Computed values

formula, case, theory, remark, result
elementary step *MoOCl₃ → *MoCl₃ + *O on tetragonal-phase MoSi₂(110) with mixed Mo/Si termination, -, optB88-vdW//rev-vdW-DF2, this method puts whole depositions too far uphill, "surface reaction energy ΔE, each adsorbate in its own cell 0.29 eV"
reaction Ru(dmbd)* → Ru(CH3C(CH)C(CH2)CH3)* + H* on Ru(0001), "dmbd: 2,3-dimethylbutadiene", r²SCAN+rVV10//rev-vdW-DF2, this method puts whole depositions too far uphill, "surface reaction energy ΔE, each adsorbate in its own cell -0.32 eV"
amorphous HfO₂ surface with an OH density of 6.7 nm⁻², "reaction O-H* + Hf(MeCp)2Me2 → O-Hf(MeCp)Me2* + MeCpH (Hf(MeCp)2Me2 = dimethylbis(methylcyclopentadienyl)hafnium) at a full inhibitor layer of butanethiol (bound by BuSH + OH* → C4H9S* + H2O; 3.3 per nm²), less one molecule per cell,, A = 1.19 nm² per cell", optB88-vdW//r²SCAN+rVV10, not checked against measurements; one patch of a glass that a learned potential made; the separated products may be too high, energy of the separated products relative to the separated reactants -0.68 eV
β-Si₃N₄(0001) with surface group densities of 6.0 nm⁻² (OH) and 6.0 nm⁻² (NH), "reaction aniline → NHPh* + H* (by N-H scission, opening one of the surface's Si-N bonds), A = 1.50 nm² per cell", r²SCAN+rVV10, not checked against measurements; the slab has a lower form, ΔE_rxn (separated reactants → adsorbed products) 1.03 eV
reaction Al(C2H5)(dmap)* → Al(dmap)* + C2H5* on Al/Ni-terminated NiAl(110), dmap: 1-dimethylamino-2-propoxide, r²SCAN+rVV10//rev-vdW-DF2, this method puts whole depositions too far uphill, "surface reaction energy ΔE, each adsorbate in its own cell 0.91 eV"
*SiH₂OH → *SiHOH + *H over Mo(111), -, optB88-vdW//rev-vdW-DF2, not checked against measurements, "surface reaction energy ΔE, each adsorbate in its own cell -0.17 eV"
"*WOF₃ → *WF₃ + *O on t-WSi₂(112) (tetragonal phase, Si-terminated)", -, RPBE//rev-vdW-DF2, this method puts whole depositions too far uphill; the surface itself rearranges, "surface reaction energy ΔE, each adsorbate in its own cell 0.77 eV"
SiHN(C(CH₃)(NCH(CH₃)₂))(CH(CH₃)₂)* → SiN(C(CH₃)(NCH(CH₃)₂))(CH(CH₃)₂)* + H* on Si-terminated NiSi₂(111), -, optB88-vdW//rev-vdW-DF2, not checked against measurements, "surface reaction energy ΔE, each adsorbate in its own cell -0.07 eV"
*CH₃C(O)NCH₂ + *O → *CH₃C(O)NCH + *OH on Ni(111), -, rev-vdW-DF2, not checked against measurements, "surface reaction energy ΔE, each adsorbate in its own cell 0.28 eV"
elementary step AlH(CH₃)₂Br* → AlH(CH₃)Br* + CH₃* on Al-terminated γ-phase TiAl(110), -, optB88-vdW//rev-vdW-DF2, this method puts whole depositions too far uphill; a bond is so stretched that an adsorbate may be little more than its pieces, "surface reaction energy ΔE, each adsorbate in its own cell -0.08 eV"
amorphous SiO₂ surface with an OH density of 4.1 nm⁻², "reaction O-H* + HfCp2Me2 → O-Hf(C5H5)2Me* + CH4 (HfCp2Me2 = bis(cyclopentadienyl)dimethylhafnium), A = 1.45 nm² per cell", HSE06-D3(BJ)//r²SCAN+rVV10, not checked against measurements; one patch of a glass that a learned potential made; the slab has a lower form, ΔE_rxn (separated reactants → adsorbed products) -2.76 eV; energy of the separated products relative to the separated reactants -2.58 eV; desorption energy E_des of the gas-phase product 0.18 eV
reaction TiBr* → Ti* + Br* on Si-terminated C54-TiSi₂(111), -, RPBE//rev-vdW-DF2, this method puts whole depositions too far uphill, "surface reaction energy ΔE, each adsorbate in its own cell 1.14 eV"